formula & symmetry & system & theory & E_vac − E_CBM [eV] \\
\hline
tetragonal ordered Sr0.8Ca0.2S(100) surface & I4/mmm, tetragonal & 6.3 Å thick film & optB88-vdW & 2.81 \\